Relaxed structures from a DFT study of these cases:
- N on Si's site with added H near the interface of nitrided SiO2 on Si(001)
- N on Si's site near the interface of nitrided SiO2 on Si(001)

They can include metastable forms and reference structures, such as a clean host or a free molecule. Learned potentials proposed many of the starting structures, and made any amorphous part.

A periodic cell (H5N10O79Si168, net moment 1 μB), relaxed in r2SCAN:
262
Lattice="12.1738 0 0 0 12.1738 0 0.1774 0.0424 29.7856" pbc="T T T"
O 0.761 5.761 0.148
O 4.862 9.831 0.172
O 7.229 2.56 0.325
Si 10.689 11.717 0.337
Si 1.609 0.279 0.377
Si 8.773 3.039 0.549
Si 4.049 5.365 0.569
Si 10.775 7.851 0.597
Si 6.357 10.357 0.617
Si 5.791 1.898 0.69
O 1.302 3.402 0.667
Si 8.496 6.968 0.726
Si 3.416 9.262 0.73
Si 0.086 6.322 1.576
Si 9.806 1.254 1.739
Si 1.426 2.191 1.763
Si 10.953 9.857 1.794
Si 4.871 3.649 1.925
Si 8.627 4.945 1.893
Si 3.768 7.276 1.886
Si 7.357 8.625 1.894
Si 6.111 0.018 2.022
Si 2.428 10.923 1.977
Si 11.66 1.817 3.112
Si 10.577 5.415 3.098
Si 1.855 6.732 3.137
Si 8.044 0.601 3.224
Si 6.76 4.307 3.211
Si 5.575 7.9 3.248
Si 9.182 9.261 3.235
Si 0.603 10.278 3.245
Si 3.097 2.942 3.27
Si 4.255 11.614 3.321
Si 9.881 7.309 4.444
Si 7.403 2.459 4.543
Si 11.081 3.626 4.529
Si 2.449 4.859 4.499
Si 0.052 12.172 4.54
Si 6.171 6.09 4.61
Si 1.27 8.487 4.592
Si 4.928 9.733 4.591
Si 3.72 1.218 4.71
Si 8.605 11.004 4.657
Si 9.24 3.055 5.896
Si 0.682 4.252 5.926
Si 4.294 5.463 5.888
Si 8.059 6.704 5.869
Si 11.624 7.893 5.927
Si 3.106 9.108 5.936
Si 1.851 0.587 5.971
Si 5.603 1.838 5.958
Si 6.769 10.35 5.958
Si 10.449 11.581 5.972
Si 9.83 1.242 7.293
Si 1.278 2.44 7.306
Si 4.94 3.665 7.286
Si 8.645 4.892 7.255
Si 0.073 6.078 7.29
Si 3.716 7.276 7.281
Si 7.442 8.503 7.281
Si 11.049 9.722 7.302
Si 2.493 10.922 7.306
Si 6.185 12.176 7.311
Si 6.8 4.29 8.597
Si 5.575 7.898 8.6
Si 4.336 11.569 8.627
Si 8.024 0.596 8.656
Si 11.638 1.832 8.672
Si 3.11 3.043 8.657
Si 10.44 5.49 8.665
Si 1.899 6.678 8.661
Si 9.259 9.089 8.697
Si 0.69 10.295 8.685
Si 3.703 1.2 9.994
Si 7.393 2.454 9.954
Si 11.037 3.671 10.008
Si 2.517 4.87 10.039
Si 6.208 6.105 9.976
Si 4.961 9.731 9.956
Si 8.642 10.932 10.017
Si 0.087 12.152 9.997
Si 9.904 7.272 10.12
Si 1.297 8.47 10.068
Si 5.542 1.868 11.279
Si 9.205 3.06 11.332
Si 4.383 5.527 11.347
Si 3.144 9.139 11.347
Si 6.772 10.346 11.32
Si 1.9 0.548 11.381
Si 0.685 4.211 11.391
Si 7.997 6.706 11.394
Si 10.489 11.489 11.378
Si 11.766 7.794 11.575
Si 6.126 0.037 12.591
Si 9.873 1.208 12.613
Si 1.33 2.388 12.715
Si 4.967 3.686 12.665
Si 8.554 4.851 12.736
Si 3.873 7.391 12.676
Si 7.395 8.564 12.73
Si 11.118 9.691 12.835
Si 2.472 10.894 12.764
Si 0.202 5.86 12.996
Si 7.983 0.663 13.846
Si 11.676 1.712 14.04
Si 3.106 3.286 14.018
Si 4.286 11.718 13.978
Si 6.727 4.265 14.111
Si 10.358 5.351 14.133
Si 5.578 8.071 14.148
Si 9.213 9.153 14.106
Si 0.787 10.102 14.281
Si 1.803 5.209 14.802
Si 8.56 11.12 15.286
Si 3.728 1.381 15.357
Si 7.375 2.357 15.352
Si 10.908 3.457 15.447
Si 6.006 6.095 15.424
Si 9.752 7.244 15.402
Si 4.989 10.053 15.462
Si 12.254 12.101 15.544
N 2.469 6.621 15.647
Si 1.497 8.158 15.868
Si 0.712 3.953 16.55
Si 5.725 1.303 16.61
Si 3.946 6.351 16.598
Si 1.85 1.005 16.709
Si 9.312 2.328 16.673
Si 7.808 6.98 16.704
Si 6.655 11.264 16.672
Si 10.15 12.122 16.684
H 11.13 9.41 16.767
Si 11.457 7.959 16.875
Si 3.357 9.176 16.919
O 7.119 8.483 17.047
O 1.395 2.548 17.088
O 4.237 7.819 17.233
O 0.669 4.957 17.839
O 3.8 5.413 17.937
H 5.594 1.869 17.979
O 2.268 0.176 18.073
O 9.034 3.184 18.092
N 9.98 11.3 18.238
N 7.198 10.821 18.326
O 0.467 10.523 18.433
N 3.136 9.76 18.537
Si 7.033 9.124 18.555
Si 1.972 10.973 18.889
Si 8.399 6.698 18.971
Si 8.489 11.655 19.086
Si 11.156 7.476 19.234
Si 11.225 10.584 19.227
O 8.202 1.083 19.289
O 5.651 8.836 19.31
Si 0.776 5.22 19.436
O 8.198 8.302 19.356
Si 8.363 2.691 19.487
O 7.115 5.89 19.498
Si 3.674 5.695 19.551
N 9.918 6.203 19.645
O 0.384 6.779 19.707
Si 4.09 8.841 19.69
O 6.881 3.305 19.794
O 3.63 7.286 19.889
O 2.272 5.002 19.996
N 10.979 9.024 20.063
O 11.828 4.306 20.167
Si 6.471 4.75 20.425
O 4.869 4.95 20.364
O 11.321 11.718 20.405
O 1.94 11.172 20.486
O 8.751 11.132 20.604
Si 10.34 4.784 20.652
N 9.35 3.3 20.787
O 3.968 9.647 21.095
Si 10.064 11.668 21.429
Si 2.86 10.652 21.71
Si 10.722 9.011 21.797
O 7.196 4.973 21.862
O 9.778 0.89 22.092
O 10.513 5.327 22.192
O 9.405 8.187 22.239
Si 9.279 2.401 22.301
O 10.47 10.494 22.438
O 3.438 12.01 22.358
O 12.008 8.453 22.612
O 2.072 9.805 22.817
O 7.826 2.248 23.045
O 5.823 0.532 23.112
O 10.367 3.008 23.315
Si 6.984 5.632 23.324
Si 10.982 4.486 23.502
O 5.389 5.514 23.454
O 7.381 7.199 23.472
Si 4.29 0.36 23.604
O 0.413 4.422 23.613
Si 0.902 9.099 23.646
Si 8.687 8.148 23.703
Si 6.976 1.241 24.008
O 2.867 5.247 24.045
O 3.851 1.819 24.191
O 8.346 9.632 24.301
O 7.771 4.771 24.457
O 7.899 0.07 24.581
O 1.438 7.89 24.578
O 0.302 10.207 24.64
Si 1.541 4.637 24.738
Si 4.348 5.442 24.656
H 9.575 7.493 24.657
O 4.135 11.432 24.78
O 10.343 5.049 24.872
O 10.25 11.422 25.117
Si 8.693 10.974 25.162
O 6.188 1.977 25.265
Si 4.633 2.487 25.473
O 4.661 4.11 25.529
O 4.515 6.81 25.498
O 1.86 3.295 25.573
Si 8.94 4.638 25.584
Si 11.616 10.902 25.793
O 1.038 5.65 25.873
Si 0.877 7.231 25.947
O 5.339 9.405 25.905
O 9.037 3.146 26.218
O 11.482 7.493 26.185
Si 4.342 10.668 26.171
Si 5.244 7.878 26.475
O 0.323 12.054 26.5
O 2.961 10.02 26.743
O 8.318 10.743 26.718
O 8.658 5.647 26.791
O 6.719 7.382 26.828
N 3.773 2.057 26.925
O 11.22 9.899 26.992
Si 2.282 2.933 27.095
O 1.673 7.787 27.225
O 9.201 8.179 27.266
Si 10.797 8.394 27.334
O 4.855 11.753 27.276
O 10.792 1.515 27.482
Si 8.131 6.992 27.482
Si 9.377 2.277 27.557
H 7.255 1.34 27.681
Si 2.842 8.74 27.744
Si 12.229 0.85 27.773
N 8.218 1.052 27.81
O 1.153 2.014 27.754
O 4.269 7.955 27.769
Si 4.205 0.851 28.07
O 2.332 4.247 28.066
Si 8.419 11.556 28.118
O 9.504 3.321 28.812
O 11.345 8.015 28.793
O 9.838 11.356 28.902
O 2.939 0.403 28.979
O 5.335 1.481 29.038
O 7.278 10.872 29.038
O 7.953 6.733 29.055
H 5.132 5.606 29.192
O 2.542 9.169 29.26
N 0.203 0.105 29.352
Si 2.103 4.691 29.626

A periodic cell (H5N10O79Si168, charge +1), relaxed in r2SCAN:
262
Lattice="12.1738 0 0 0 12.1738 0 0.1774 0.0424 29.7856" pbc="T T T"
O 0.766 5.774 0.137
O 4.869 9.843 0.179
O 7.222 2.589 0.316
Si 10.702 11.722 0.336
Si 1.617 0.288 0.364
Si 8.771 3.047 0.553
Si 4.049 5.382 0.559
Si 10.778 7.878 0.595
Si 6.368 10.363 0.615
Si 5.786 1.91 0.664
O 1.303 3.418 0.658
Si 8.499 6.995 0.734
Si 3.422 9.275 0.729
Si 0.093 6.345 1.56
Si 9.805 1.264 1.74
Si 1.426 2.207 1.751
Si 10.958 9.875 1.811
Si 4.869 3.662 1.911
Si 8.627 4.962 1.891
Si 3.774 7.29 1.886
Si 7.366 8.648 1.915
Si 6.117 0.037 2.009
Si 2.432 10.94 1.973
Si 11.658 1.843 3.109
Si 10.578 5.443 3.094
Si 1.856 6.757 3.132
Si 8.042 0.623 3.226
Si 6.755 4.324 3.206
Si 3.094 2.967 3.259
Si 5.577 7.92 3.254
Si 9.187 9.294 3.257
Si 0.608 10.307 3.254
Si 4.258 11.64 3.311
Si 0.052 0.031 4.545
Si 7.4 2.481 4.549
Si 11.079 3.655 4.529
Si 2.448 4.885 4.493
Si 9.883 7.333 4.452
Si 6.174 6.108 4.612
Si 1.272 8.511 4.593
Si 4.927 9.761 4.586
Si 3.717 1.246 4.7
Si 8.609 11.043 4.676
Si 9.237 3.085 5.902
Si 0.683 4.286 5.925
Si 4.291 5.49 5.888
Si 8.059 6.725 5.878
Si 11.625 7.926 5.933
Si 3.108 9.14 5.936
Si 1.852 0.627 5.971
Si 5.59 1.866 5.96
Si 6.761 10.382 5.958
Si 10.455 11.633 5.994
Si 6.172 0.03 7.315
Si 9.841 1.3 7.328
Si 1.281 2.481 7.311
Si 4.934 3.696 7.29
Si 8.648 4.92 7.275
Si 0.072 6.111 7.294
Si 3.714 7.306 7.281
Si 7.435 8.536 7.276
Si 11.046 9.759 7.306
Si 2.488 10.959 7.3
Si 6.793 4.306 8.608
Si 5.572 7.923 8.604
Si 4.318 11.601 8.639
Si 8.007 0.639 8.654
Si 11.657 1.918 8.714
Si 3.109 3.081 8.667
Si 10.447 5.526 8.683
Si 1.899 6.718 8.665
Si 9.242 9.137 8.693
Si 0.688 10.348 8.684
Si 0.079 0.029 9.998
Si 3.701 1.239 10.005
Si 7.398 2.483 9.976
Si 6.237 6.144 9.982
Si 4.962 9.752 9.963
Si 8.61 10.978 10.009
Si 11.097 3.771 10.091
Si 2.522 4.918 10.05
Si 9.888 7.324 10.102
Si 1.279 8.514 10.06
Si 5.545 1.88 11.302
Si 9.23 3.103 11.336
Si 6.752 10.37 11.338
Si 1.886 0.611 11.38
Si 4.405 5.515 11.357
Si 8.016 6.724 11.412
Si 3.107 9.188 11.374
Si 10.441 11.579 11.351
Si 0.753 4.382 11.527
Si 11.712 7.906 11.551
Si 6.097 0.04 12.629
Si 9.857 1.263 12.637
Si 4.081 7.47 12.591
Si 1.325 2.446 12.733
Si 5.003 3.692 12.704
Si 8.625 4.877 12.746
Si 7.356 8.565 12.729
Si 10.997 9.787 12.777
Si 2.426 10.953 12.78
Si 0.232 6.165 13.093
Si 7.97 0.669 13.859
Si 3.125 3.246 14.023
Si 4.265 11.668 14.027
Si 11.673 1.766 14.058
Si 6.809 4.253 14.11
Si 9.158 9.178 14.134
Si 10.43 5.407 14.159
Si 0.642 10.211 14.211
Si 5.591 8.018 14.276
N 1.428 6.591 14.427
Si 2.28 5.163 15.237
Si 8.501 11.133 15.316
Si 3.741 1.365 15.376
Si 7.415 2.358 15.374
Si 9.749 7.264 15.403
Si 1.175 8.136 15.436
Si 11.018 3.526 15.493
Si 6.148 6.013 15.499
Si 4.9 9.976 15.546
Si 12.21 12.145 15.552
Si 5.736 1.323 16.636
Si 4.09 5.865 16.64
Si 1.866 0.954 16.721
Si 9.364 2.38 16.693
Si 0.839 3.926 16.672
Si 7.888 6.971 16.746
Si 3.143 8.854 16.731
Si 6.586 11.255 16.714
Si 10.112 12.142 16.702
H 10.979 9.424 16.827
Si 11.4 7.997 16.87
O 3.886 7.433 17.025
O 7.212 8.493 17.004
O 1.419 2.473 17.205
H 5.581 1.891 18.001
O 0.668 4.909 17.957
O 2.328 12.182 17.984
O 9.03 3.197 18.115
O 4.048 5.116 18.095
N 9.931 11.298 18.238
N 2.932 9.471 18.367
O 0.386 10.511 18.355
N 7.149 10.808 18.36
Si 6.996 9.102 18.514
Si 1.93 10.816 18.78
Si 8.379 6.693 19.034
O 5.518 8.739 19.006
Si 8.453 11.648 19.105
Si 11.17 7.457 19.249
Si 11.183 10.575 19.211
O 8.188 1.08 19.281
O 8.092 8.288 19.412
Si 8.368 2.683 19.511
Si 0.793 5.205 19.543
O 7.109 5.84 19.529
Si 4.004 8.709 19.54
Si 3.74 5.548 19.648
N 9.916 6.206 19.679
O 0.398 6.776 19.748
O 6.886 3.277 19.849
O 3.649 7.154 19.838
N 10.961 9.014 20.048
O 2.293 4.935 20.064
O 11.834 4.321 20.283
O 1.951 11.047 20.376
O 11.312 11.708 20.383
Si 6.506 4.715 20.511
O 4.902 4.893 20.565
O 8.741 11.137 20.619
Si 10.325 4.789 20.709
N 9.358 3.291 20.805
O 3.968 9.571 20.915
Si 10.069 11.668 21.429
Si 2.884 10.562 21.609
Si 10.722 9.005 21.793
O 7.276 4.971 21.915
O 9.804 0.891 22.095
O 10.456 5.336 22.248
O 9.404 8.185 22.233
Si 9.279 2.391 22.321
O 3.478 11.908 22.273
O 10.482 10.49 22.427
O 12.013 8.448 22.598
O 2.12 9.71 22.733
O 7.814 2.223 23.03
O 5.829 0.476 23.084
O 10.35 3.006 23.346
Si 7.011 5.633 23.37
Si 4.286 0.292 23.547
Si 10.961 4.485 23.541
O 5.412 5.529 23.453
O 7.409 7.197 23.516
O 0.395 4.436 23.614
Si 0.928 9.095 23.614
Si 8.718 8.146 23.715
Si 6.965 1.205 23.986
O 2.869 5.241 24.005
O 3.833 1.749 24.138
O 8.377 9.629 24.306
O 7.765 4.766 24.516
O 7.911 0.058 24.569
Si 4.347 5.422 24.634
H 9.634 7.499 24.647
O 1.43 7.905 24.586
O 0.358 10.258 24.57
Si 1.548 4.639 24.719
O 4.117 11.378 24.736
O 10.343 5.037 24.922
O 10.278 11.433 25.082
O 6.163 1.934 25.232
Si 8.723 10.977 25.155
Si 4.606 2.441 25.42
O 4.644 4.063 25.466
O 4.505 6.769 25.515
O 1.861 3.292 25.55
Si 8.939 4.631 25.635
Si 11.653 10.91 25.743
O 1.076 5.651 25.866
O 5.33 9.379 25.888
Si 0.886 7.227 25.953
Si 4.335 10.646 26.144
O 9.026 3.132 26.246
O 11.487 7.452 26.207
Si 5.241 7.855 26.47
O 0.345 12.053 26.485
O 2.958 10.008 26.734
O 8.358 10.751 26.713
O 8.668 5.637 26.848
O 6.721 7.367 26.817
N 3.76 2.036 26.89
O 11.248 9.884 26.919
Si 2.281 2.929 27.074
O 1.674 7.782 27.236
O 9.205 8.183 27.249
O 4.849 11.744 27.241
Si 10.802 8.4 27.316
O 10.79 1.49 27.476
Si 8.131 7.004 27.49
Si 9.383 2.262 27.575
H 7.259 1.331 27.74
O 1.147 2.021 27.744
Si 2.846 8.737 27.744
Si 12.236 0.844 27.758
N 8.224 1.042 27.847
O 4.273 7.951 27.771
Si 4.206 0.842 28.04
O 2.344 4.24 28.054
Si 8.438 11.545 28.122
O 9.531 3.31 28.827
O 11.338 8.078 28.795
O 9.857 11.334 28.907
O 2.947 0.405 28.969
O 5.339 1.479 29.011
O 7.294 10.85 29.032
O 7.939 6.791 29.069
H 5.143 5.626 29.192
N 0.212 0.106 29.345
O 2.551 9.178 29.259
Si 2.106 4.7 29.607

A periodic cell (H5N10O79Si168, charge +1), relaxed in r2SCAN:
262
Lattice="12.1738 0 0 0 12.1738 0 0.1774 0.0424 29.7856" pbc="T T T"
O 0.759 5.757 0.145
O 4.873 9.833 0.169
O 7.227 2.567 0.32
Si 10.701 11.713 0.335
Si 1.618 0.277 0.374
Si 8.773 3.037 0.554
Si 4.049 5.368 0.564
Si 10.778 7.858 0.599
Si 6.369 10.357 0.61
Si 5.791 1.896 0.68
O 1.306 3.4 0.656
Si 8.499 6.972 0.728
Si 3.427 9.262 0.724
Si 0.086 6.324 1.57
Si 9.803 1.248 1.738
Si 1.423 2.194 1.757
Si 10.951 9.858 1.806
Si 4.867 3.648 1.915
Si 8.62 4.944 1.894
Si 3.77 7.276 1.883
Si 7.36 8.628 1.897
Si 6.113 0.018 2.015
Si 2.431 10.919 1.971
Si 11.653 1.822 3.109
Si 10.568 5.42 3.099
Si 1.853 6.735 3.131
Si 8.04 0.598 3.224
Si 6.751 4.299 3.213
Si 5.575 7.9 3.247
Si 9.176 9.264 3.246
Si 0.605 10.278 3.244
Si 3.093 2.949 3.261
Si 4.254 11.615 3.313
Si 11.063 3.628 4.531
Si 2.442 4.862 4.494
Si 9.865 7.307 4.452
Si 0.046 12.173 4.531
Si 7.39 2.447 4.55
Si 6.163 6.088 4.609
Si 1.264 8.485 4.591
Si 4.921 9.733 4.586
Si 3.713 1.222 4.696
Si 8.591 11.006 4.665
Si 9.219 3.06 5.906
Si 0.671 4.256 5.919
Si 4.285 5.463 5.886
Si 8.039 6.701 5.883
Si 11.614 7.894 5.923
Si 3.102 9.106 5.934
Si 1.847 0.592 5.954
Si 5.586 1.819 5.965
Si 6.751 10.347 5.964
Si 10.441 11.59 5.965
Si 9.818 1.245 7.295
Si 1.269 2.439 7.288
Si 4.938 3.661 7.274
Si 8.616 4.892 7.28
Si 0.059 6.08 7.287
Si 3.707 7.274 7.286
Si 7.405 8.502 7.293
Si 11.027 9.726 7.288
Si 2.486 10.93 7.289
Si 6.143 12.152 7.335
Si 7.995 0.601 8.642
Si 3.113 3.026 8.623
Si 6.764 4.29 8.631
Si 5.549 7.883 8.636
Si 0.675 10.318 8.645
Si 11.632 1.855 8.666
Si 10.426 5.499 8.669
Si 1.885 6.676 8.657
Si 9.229 9.105 8.681
Si 4.299 11.514 8.677
Si 3.705 1.2 9.983
Si 7.394 2.448 9.963
Si 11.053 3.696 10.023
Si 2.536 4.849 10.001
Si 6.169 6.099 10.035
Si 1.26 8.501 10.022
Si 8.57 10.935 9.998
Si 0.064 12.16 9.97
Si 9.855 7.294 10.099
Si 4.874 9.654 10.051
Si 1.883 0.569 11.339
Si 5.556 1.828 11.284
Si 9.214 3.089 11.332
Si 6.721 10.311 11.338
Si 10.414 11.552 11.315
Si 0.728 4.266 11.382
Si 4.334 5.494 11.399
Si 7.988 6.702 11.417
Si 11.716 7.877 11.5
Si 3.026 9.007 11.471
Si 9.85 1.242 12.616
Si 6.1 12.168 12.623
Si 1.356 2.41 12.692
Si 5.045 3.651 12.662
Si 10.929 9.75 12.739
Si 2.445 10.921 12.734
Si 8.684 4.89 12.761
Si 7.244 8.504 12.753
Si 0.416 6.079 12.872
Si 3.44 7.116 12.912
N 1.993 6.342 13.781
Si 7.968 0.663 13.853
Si 11.667 1.825 14.012
Si 3.215 3.091 13.988
Si 4.274 11.591 14.024
Si 6.815 4.281 14.118
Si 10.592 5.448 14.109
Si 9.089 9.165 14.098
Si 0.551 10.445 14.1
Si 5.403 7.923 14.189
Si 2.445 5.064 15.026
Si 9.789 7.271 15.336
Si 8.526 11.134 15.309
Si 3.776 1.267 15.37
Si 7.416 2.371 15.356
Si 11.036 3.563 15.482
Si 6.128 6.068 15.509
Si 4.952 9.912 15.526
Si 12.19 0.114 15.588
Si 0.944 9.101 15.919
Si 5.763 1.301 16.626
Si 0.892 4.015 16.559
Si 4.033 5.949 16.581
Si 1.9 1.024 16.741
Si 9.357 2.422 16.678
Si 7.924 6.985 16.71
Si 6.617 11.244 16.696
Si 10.099 12.192 16.712
Si 3.165 9.062 16.817
O 3.472 7.464 16.871
Si 11.226 8.122 16.952
O 7.279 8.518 16.992
H 10.529 9.444 17.002
O 1.526 2.59 17.127
O 0.774 5.024 17.837
H 5.579 1.859 17.991
O 2.276 0.119 18.068
O 9.018 3.226 18.107
O 4.037 5.256 18.064
N 9.96 11.369 18.265
O 0.419 10.526 18.4
N 7.178 10.818 18.357
Si 7.035 9.115 18.502
N 3.027 9.614 18.461
Si 1.953 10.905 18.86
Si 8.392 6.703 19.008
O 5.544 8.735 18.97
Si 8.462 11.68 19.114
Si 11.193 10.613 19.241
O 8.176 1.106 19.286
Si 11.143 7.5 19.285
Si 0.81 5.259 19.443
O 8.111 8.293 19.412
Si 8.362 2.71 19.506
O 7.116 5.847 19.477
Si 3.74 5.638 19.626
Si 4.065 8.791 19.602
N 9.918 6.231 19.68
O 0.393 6.818 19.697
O 6.881 3.3 19.854
O 3.656 7.243 19.86
O 2.294 5.009 20.021
O 11.84 4.338 20.126
N 10.959 9.054 20.08
O 11.331 11.732 20.42
Si 6.504 4.753 20.487
O 4.901 4.956 20.528
O 1.96 11.082 20.457
O 8.752 11.158 20.624
Si 10.36 4.793 20.664
N 9.37 3.314 20.791
O 4.053 9.649 20.976
Si 10.07 11.692 21.448
Si 2.926 10.602 21.669
Si 10.737 9.038 21.827
O 7.284 5.024 21.883
O 9.791 0.918 22.094
O 10.558 5.331 22.196
Si 9.282 2.423 22.314
O 9.44 8.19 22.27
O 3.49 11.964 22.314
O 10.472 10.519 22.456
O 12.053 8.497 22.594
O 2.183 9.716 22.779
O 7.821 2.264 23.034
O 5.854 0.504 23.109
O 10.367 3.023 23.329
Si 7.027 5.651 23.356
Si 11.011 4.488 23.514
O 5.434 5.506 23.459
O 7.404 7.221 23.507
Si 4.314 0.329 23.584
O 0.441 4.406 23.602
Si 0.964 9.111 23.635
Si 8.714 8.165 23.735
Si 6.993 1.238 24.003
O 2.897 5.237 24.021
O 3.866 1.786 24.171
O 8.373 9.655 24.303
O 7.811 4.786 24.483
O 7.954 0.095 24.567
Si 4.374 5.428 24.648
O 1.44 7.902 24.591
O 0.385 10.273 24.583
Si 1.575 4.627 24.724
H 9.604 7.513 24.689
O 4.14 11.401 24.755
O 10.382 5.059 24.883
O 10.297 11.426 25.099
Si 8.736 10.996 25.159
O 6.196 1.96 25.258
Si 4.638 2.465 25.458
O 4.673 4.087 25.509
O 4.534 6.793 25.497
O 1.886 3.287 25.562
Si 8.983 4.65 25.607
Si 11.674 10.913 25.761
O 1.071 5.642 25.854
O 5.355 9.392 25.893
Si 0.892 7.218 25.955
O 9.068 3.155 26.23
O 11.496 7.454 26.211
Si 4.35 10.649 26.155
Si 5.267 7.866 26.467
O 0.36 12.062 26.496
O 2.971 9.995 26.724
O 8.354 10.763 26.71
O 8.712 5.662 26.813
O 6.746 7.373 26.807
N 3.781 2.045 26.914
O 11.281 9.882 26.936
Si 2.296 2.93 27.09
O 1.696 7.762 27.232
O 9.221 8.202 27.267
Si 10.821 8.4 27.329
O 4.853 11.741 27.259
O 10.804 1.503 27.479
Si 8.156 7.008 27.482
Si 9.397 2.278 27.567
H 7.27 1.352 27.748
Si 2.862 8.725 27.737
Si 12.245 0.85 27.77
N 8.236 1.057 27.829
O 1.162 2.021 27.756
O 4.294 7.947 27.765
Si 4.213 0.839 28.059
O 2.346 4.247 28.059
Si 8.441 11.559 28.12
O 9.526 3.318 28.825
O 11.357 8.059 28.802
O 9.862 11.338 28.895
O 2.949 0.401 28.978
O 5.349 1.466 29.025
O 7.296 10.868 29.033
O 7.956 6.759 29.054
H 5.138 5.609 29.191
O 2.56 9.167 29.249
N 0.214 0.102 29.351
Si 2.105 4.691 29.617
